At the HSE level, a Cd-on-Si substitution (Cd_{Si}) in quartz (SiO2) [P3221] (charge -1, spin 1/2, about C1 symmetry, nucleus: O with 2 Si at 1.60 to 1.62 Å, 2.55 Å from the atom with the most spin) shows a ¹⁷O A_iso of -3.97 MHz, a ¹⁷O dipolar hyperfine coupling T (A∥ = a_iso + 2T) of -10.3 MHz, a ¹⁷O quadrupolar coupling constant CQ of -5.24 MHz, an asymmetry of the EFG tensor of 0.42, a site spin magnetisation (Voronoi-cell integration) of 0.053 electrons and a s contribution to the site's PAW-sphere spin magnetisation of 0.001 electrons. At the r2SCAN on HSE06 geometries level, F on O's site next to a vacancy of O in HfSiO4 [I41/amd] (charge 0, spin 1/2, about Cs symmetry, nucleus: O with 1 Si at 1.63 Å and 2 Hf at 2.12 to 2.25 Å, 3.03 Å from the atom with the most spin, mean of 2 alike) (remark: this charge is never the stable one; in a test radical the isotropic part was over 25% off the all-electron value) shows a ¹⁷O A_iso of -31.1 MHz and a ¹⁷O dipolar hyperfine coupling T (A∥ = a_iso + 2T) of -6.46 MHz. According to PBEsol on HSE06 geometries, a Sr–Cu defect pair (Sr_{Hf}–Cu_{i}) in monoclinic HfO2 (charge +2, spin 1/2, about C1 symmetry, nucleus: O with 2 Hf at 2.04 to 2.08 Å, 1 O at 2.09 Å and 1 Sr at 2.37 Å, with the most spin) has a ¹⁷O A_iso of -33.4 MHz, a ¹⁷O dipolar hyperfine coupling T (A∥ = a_iso + 2T) of -77.3 MHz, a ¹⁷O quadrupolar coupling constant CQ of -7.41 MHz and a site spin magnetisation (Voronoi-cell integration) of 0.486 electrons. At the DD-PBE0 on HSE06 geometries level, a Co-on-Ti substitution (Co_{Ti}) in rutile (TiO2) (charge +2, spin 3/2, about Cs symmetry, nucleus: O with 3 Ti at 1.93 to 2.01 Å, 2.78 Å from the atom with the most spin) (remark: a lower, rearranged state exists) shows a ¹⁷O A_iso of -2.73 MHz, a ¹⁷O dipolar hyperfine coupling T (A∥ = a_iso + 2T) of 1.40 MHz, a ¹⁷O quadrupolar coupling constant CQ of 1.65 MHz and a site spin magnetisation (Voronoi-cell integration) of 0.045 electrons.